formula & symmetry & functional & remark & result \\
\hline
calcium ruthenium trioxide (CaRuO3) & R-3, #148 & r2SCAN & - & conduction-band effective mass 16.00 m0 \\
Ni8W & I4/mmm, #139 & r2SCAN & metallic, and in good metals electrons carry most of the heat & K/G 2.40; longitudinal speed of sound 5.84 km/s; transverse sound velocity 3.02 km/s; mean sound speed 3.38 km/s; Debye temperature (ΘD) 454 K; minimal lattice thermal conductivity (k_min) 1.3 W m-1 K-1 \\
MoHfO4 & I41/amd, #141 & r2SCAN + spin-orbit coupling & - & spin part of the magnetisation 0.37 T \\
Co2NaTeO6 & R3, #146 & HSE06 & - & magnitude of the largest Co magnetic moment within atomic spheres 2.60 μB \\
CaLaMo2O8 & I-4 & r2SCAN+U & - & calculated Eg 1.02 eV \\
Fr2KInBi2 & Ibam & r2SCAN+rVV10 & - & occupied Bi 6s band center relative to the valence band maximum -9.92 eV; Bi 6p orbital occupancy per atom 4.1; occupied Bi 6p band center relative to the valence band maximum -1.05 eV \\
FrTlMnCl4 & P21/m & HSE06 & - & magnitude of the largest Mn magnetic moment within atomic spheres 4.29 μB \\
Pt5FeSb & P4/mmm, #123 & r2SCAN & - & shear modulus 73.3 GPa; Young's modulus 196 GPa; Poisson's ratio ν 0.34; mass density 16.4 g/cm^3; hydrostatic bulk modulus 202 GPa; universal anisotropy index A^U 0.46 \\